We ran ωB97X-D3(BJ) on the reactant complex of the gas-phase ligand exchange In(CH3)3 + Si(CH3)3(N(CH3)2) → In(N(CH3)2)(CH3)2 + Si(CH3)4 (singlet state) and found that its Si-C bond distance (bond that forms during the reaction) is 3.86 angstrom and its Si–C Mayer BO (bond made in the reaction) is 0.02.